DFT results

| crystal | space group | case | method | onset of strong absorption (10 per μm) [eV] | reflectance at 589 nm [%] | refractive index at 589 nm | extinction coefficient at 589 nm | refractive index at 193 nm | extinction coefficient at 193 nm | observed |
|---|---|---|---|---|---|---|---|---|---|---|
| SrMgPF | P4/nmm | - | HSE06 | 3.942 | 17.59 | 2.445 | 0.000 | 1.851 | 2.282 | - |
| Ag2SiSSe2 | Cmc2_1 | - | PBEsol | 1.873 | 31.76 | 3.443 | 0.665 | 2.042 | 1.625 | - |
| B2AsP | P-4m2 | (4,4) superlattice | LDA | 3.408 | 29.43 | 3.371 | 0.004 | 2.506 | 3.517 | - |
| LaLuK2F8 | P4/mmm | (1,1) superlattice | HSE06 | 9.681 | 4.000 | 1.500 | 0.000 | 1.588 | 0.000 | - |
| InAl2NP2 | P3m1 | - | HSE06 | 3.202 | 23.63 | 2.882 | 0.160 | 2.422 | 2.575 | - |
| Tl2Ag2SeS | P4mm | 1 + 1 superlattice | PBEsol | 0.874 | 41.94 | 4.095 | 1.501 | 1.361 | 2.216 | - |
| LaAuO3 | Ama2 | - | r2SCAN | 2.835 | 19.98 | 2.617 | 0.002 | 1.999 | 0.932 | - |
| post-perovskite MgGeO3 | Cmcm | - | MS0 | 5.094 | 10.22 | 1.940 | 0.000 | 2.227 | 0.281 | MgGeO3 (phase not stated): refractive index = 1.755 (at 589 nm, middle principal value) |